Calculated properties

Within mBEEF, monoclinic Cu<sub>4</sub>HfZrSe<sub>6</sub> (space group Pm, #6) (remark: doubtful: it includes the strain energy of another functional's geometry) is found to have an E<sub>mix</sub> (ref. Cu<sub>2</sub>HfSe<sub>3</sub> and Cu<sub>2</sub>ZrSe<sub>3</sub>, both P21/m) of 0.198 meV/atom.